Computed values

When PtPdSi2 (Pmc21, no. 26) (biaxially strained by -2% in the (001) plane) is calculated with SevenNet-0 (machine-learned potential), the E_strain is 6.322 meV atom⁻¹ and the mean in-plane stress (negative in compression) is -3.221 GPa. We ran PET-MAD-S 1.6 (machine-learned potential) on GeSi2N4 (P21/m) (-1.2% biaxial strain in the (001) plane) and found that its E_strain is 4.146 meV atom⁻¹ and its mean in-plane stress (negative in compression) is -5.198 GPa.